PBEsol ΔSCF on HSE06 geometries gives a Si atom (bonded to 3 O at 1.59 to 1.90 Å and 1 Si at 2.35 Å; bonded to the added O; at the Si0.75Ge0.25/SiO2 interface at the channel's upper face) at a Si dangling bond (backed by one Ge, one O and one Si) with added O (charge +1; 0.2 Å into the Si0.75Ge0.25 from the Si0.75Ge0.25/SiO2 interface at the channel's upper face) in a stack of HfO2/SiO2/Si0.75Ge0.25(001) (channel strained to Si) (remark: atoms' shifts narrowly missed their lab check; one small model of the interface; the alloy is an ordered stand-in; the defect has rebonded away from its first site; the frozen core made Si's shifts 12% too large in test molecules) a core-level Si 2p binding-energy shift (relative to the mean line inside the Si0.75Ge0.25 without the defect) of 2.58 eV, an initial-state part of the Si 2p shift (relative to the mean line inside the Si0.75Ge0.25 without the defect) of 1.83 eV and a final-state (screening) part of the Si 2p shift (relative to the mean line inside the Si0.75Ge0.25 without the defect) of 0.75 eV.
r2SCAN ΔSCF on HSE06 geometries predicts that a Si atom (bonded to 1 H at 1.46 Å, 2 O at 1.63 to 1.64 Å and 1 C at 1.88 Å; 1.7 Å from the defect's centre; 0.7 Å into the amorphous SiO2 from the interface) at an O vacancy (charge +2; 1.7 Å into the amorphous SiO2 from the interface) in a stack of SiO2/4H-SiC(11-20) (remark: atoms' shifts narrowly missed their lab check; one small model of the interface; a bond of the stack has broken; the frozen core made Si's shifts 12% too large in test molecules; includes this model's interface dipole) has a core-level Si 2p binding-energy shift (relative to the mean line inside the 4H-SiC without the defect) of 2.18 eV.
r2SCAN ΔSCF on HSE06 geometries gives a Si atom (bonded to 1 H at 1.47 Å, 2 O at 1.62 to 1.76 Å and 1 Si at 2.31 Å; bonded to the added H; 0.2 Å into the Si0.5Ge0.5 from the interface) at interstitial H (charge +1; 0.4 Å into the amorphous SiO2 from the interface) in a stack of SiO2-capped Si0.5Ge0.5(001) pseudomorphically strained to silicon (remark: atoms' shifts narrowly missed their lab check; one small model of the interface; the alloy is an ordered stand-in; includes a wider rearrangement of the stack; the frozen core made Si's shifts 12% too large in test molecules) a core-level Si 2p binding-energy shift (relative to the same atom without the defect) of 0.54 eV.
HSE06 ΔSCF gives a Si atom (bonded to 3 Si at 2.34 to 2.48 Å; 2.0 Å from the defect's centre; 7.7 Å into the Si0.5Ge0.5 from the other interface) at a Ge vacancy (charge 0; 7.8 Å into the Si0.5Ge0.5 from the interface) in a stack of pseudomorphic Si0.5Ge0.5 on Si(001) (remark: atoms' shifts narrowly missed their lab check; one small model of the interface; the frozen core made Si's shifts 12% too large in test molecules) a core-level Si 2p binding-energy shift (relative to the mean line inside the Si0.5Ge0.5 without the defect) of -0.01 eV.
r2SCAN ΔSCF on HSE06 geometries predicts that a Si atom (bonded to 2 O at 1.67 Å, 1 B at 1.95 Å and 1 Si at 2.39 Å; bonded to the added B; 0.4 Å into the amorphous SiO2 from the interface) at a Si dangling bond (backed by three Si, a centre of the Pb family) with B in place of the Si (charge -1; spin moment 1 μB; 1.1 Å into the Si from the interface) in a stack of SiO2/Si(001) (model 3) (remark: atoms' shifts narrowly missed their lab check; one small model of the interface; the mean of any spin-split line; the frozen core made Si's shifts 12% too large in test molecules; includes this model's interface dipole) has a core-level Si 2p binding-energy shift (relative to the mean line inside the Si without the defect) of 1.08 eV.
r2SCAN ΔSCF on HSE06 geometries gives a Si atom (bonded to 3 O at 1.62 to 1.63 Å and 1 Si at 2.44 Å; 1.2 Å from the defect's centre; 5.6 Å into the amorphous SiO2 from the interface) at an O vacancy (charge 0; 4.8 Å into the amorphous SiO2 from the interface) in a stack of amorphous Al2O3 on an amorphous SiO2 substrate (remark: atoms' shifts narrowly missed their lab check; one small model of the interface; the frozen core made Si's shifts 12% too large in test molecules) a core-level Si 2p binding-energy shift (relative to the mean line inside the amorphous SiO2 without the defect) of -0.59 eV.
r2SCAN ΔSCF gives a chlorine atom occupying a carbon lattice site neighboring a gallium atom occupying a silicon lattice site in 4H-silicon carbide (4H polytype, charge -2, on the C site with 4 Si at 1.88 to 1.90 Å and the Si site with 4 C at 1.88 to 1.89 Å, atom: Si with 3 C at 1.85 to 1.86 Å and 3 Si at 2.48 to 2.49 Å, 2.6 Å from the defect) (remark: such values missed their lab check; the frozen core may make Si's shifts 10 to 20% too large) a core-level Si 2p binding-energy shift (relative to the same site in the perfect crystal) of -1.71 eV, a core-level Si 2p binding-energy shift (relative to the mean over Si's sites in the perfect crystal) of -1.69 eV, an initial-state part of the Si 2p shift (relative to the same site in the perfect crystal) of -1.29 eV and a final-state (screening) part of the Si 2p shift (relative to the same site in the perfect crystal) of -0.42 eV.
r2SCAN ΔSCF on HSE06 geometries gives a Si atom (bonded to 2 Si at 2.34 to 2.38 Å and 1 Ge at 2.40 Å; 0.0 Å from the defect's centre; 0.3 Å into the Si0.75Ge0.25 from the interface) at a Si dangling bond (backed by two Si and one Ge) (charge -1; 0.3 Å into the Si0.75Ge0.25 from the interface) in a stack of Si0.75Ge0.25(110) strained to Si, with nitrided SiO2 on top (remark: atoms' shifts narrowly missed their lab check; one small model of the interface; the frozen core made Si's shifts 12% too large in test molecules) a core-level Si 2p binding-energy shift (relative to the same atom without the defect) of -1.44 eV.
HSE06 ΔSCF predicts that a Si atom (bonded to 4 N at 1.68 to 1.79 Å; 2.3 Å from the defect's centre; 1.0 Å into the amorphous Si3N4 from the interface) at interstitial H (charge +1; 0.4 Å into the Si from the interface) in a stack of Si3N4 layer on the (001) surface of silicon (remark: atoms' shifts narrowly missed their lab check; one small model of the interface; the frozen core made Si's shifts 12% too large in test molecules) has a core-level Si 2p binding-energy shift (relative to the same atom without the defect) of 0.82 eV.
r2SCAN ΔSCF predicts that Ge on Si's site next to a vacancy of N in β-Si3N4 [P63/m] (charge +3, on the N site with 3 Si at 1.73 Å, atom: Si with 3 N at 1.66 Å, 2.4 Å from the defect) (remark: such values missed their lab check; the frozen core may make Si's shifts 10 to 20% too large) has a core-level Si 2p binding-energy shift (relative to the perfect crystal) of 2.09 eV, an initial-state part of the Si 2p shift (relative to the perfect crystal) of 2.21 eV and a final-state (screening) part of the Si 2p shift (relative to the perfect crystal) of -0.12 eV.
PBEsol ΔSCF on HSE06 geometries gives a Si atom (bonded to 2 O at 1.63 to 1.64 Å and 2 Si at 2.37 to 2.44 Å; 4.6 Å from the defect's centre; 0.2 Å into the Si from the Si/SiO2 interface at the channel's upper face) at interstitial H (charge +1; 0.9 Å into the Si from the Si/SiO2 interface at the channel's upper face) in a stack of HfO2/SiO2 on Si(001) (remark: atoms' shifts narrowly missed their lab check; one small model of the interface; the frozen core made Si's shifts 12% too large in test molecules) a core-level Si 2p binding-energy shift (relative to the mean line inside the Si without the defect) of 2.02 eV, an initial-state part of the Si 2p shift (relative to the mean line inside the Si without the defect) of 1.44 eV and a final-state (screening) part of the Si 2p shift (relative to the mean line inside the Si without the defect) of 0.58 eV.
HSE06 ΔSCF on r2SCAN geometries gives a scandium atom occupying an aluminum lattice site neighboring a silicon atom occupying an aluminum lattice site in wurtzite aluminum nitride [No. 186] (charge -1, atom: Si with 3 N at 1.78 to 1.83 Å, 1 Al at 2.56 Å and 1 Sc at 2.59 Å, part of the defect) (remark: such values missed their lab check; the frozen core may make Si's shifts 10 to 20% too large) a core-level Si 2p binding-energy shift (relative to Si on Al's site at charge +1) of -2.59 eV.
PBEsol ΔSCF on HSE06 geometries gives a Si atom (bonded to 1 O at 1.61 Å and 3 N at 1.69 to 1.82 Å; bonded to the added O; 2.3 Å into the amorphous Si3N4 from the interface) at interstitial O (charge -2; 2.6 Å into the amorphous Si3N4 from the interface) in a stack of layer of SiO2 on top of Si3N4 (remark: atoms' shifts narrowly missed their lab check; one small model of the interface; the frozen core made Si's shifts 12% too large in test molecules) a core-level Si 2p binding-energy shift (relative to the same atom without the defect) of -1.34 eV, an initial-state part of the Si 2p shift (relative to the same atom without the defect) of -1.64 eV and a final-state (screening) part of the Si 2p shift (relative to the same atom without the defect) of 0.30 eV.
PBEsol ΔSCF on HSE06 geometries gives a Si atom (bonded to 3 O at 1.66 to 1.69 Å and 1 Zr at 3.09 Å; 1.4 Å from the defect's centre; 0.2 Å into the amorphous SiO2 from the SiO2/Hf0.5Zr0.5O2 interface nearest the channel's lower face) at an O vacancy (charge 0; 0.9 Å into the amorphous Hf0.5Zr0.5O2 from the SiO2/Hf0.5Zr0.5O2 interface nearest the channel's lower face) in a stack of Hf0.5Zr0.5O2/SiO2 on Si(001) (remark: atoms' shifts narrowly missed their lab check; one small model of the interface; a final state kept from drawing electrons into an empty level; the frozen core made Si's shifts 12% too large in test molecules) a core-level Si 2p binding-energy shift (relative to the same atom without the defect) of -1.38 eV, an initial-state part of the Si 2p shift (relative to the same atom without the defect) of -0.64 eV and a final-state (screening) part of the Si 2p shift (relative to the same atom without the defect) of -0.74 eV.